{"compound": "molybdenum (Mo)", "space_group": "Im-3m", "system": "decohesion at a (100) layer of iridium atoms substituting for molybdenum, 2.52 Ir per nm² or 1 per 4 primitive cells of the plane, neutral cell, cut between atomic planes 1.58 Å apart", "method": "PBEsol on rescaled r2SCAN geometries", "remark": "the same calculation in r2SCAN missed its lab check; may be of another magnetic state", "change in the relaxed work of separation per Ir atom (its segregation energy from the crystal to the new surface, negative if it embrittles) [eV]": -1.53, "relative change in the relaxed work of separation (from the pure crystal's) [%]": -8.9}